Simulation summary

| Crystal | Space group | Theory | VB1–VB2 splitting [eV] |
|---|---|---|---|
| CdClF₂Rb | P4mm | r2SCAN | 0.00 |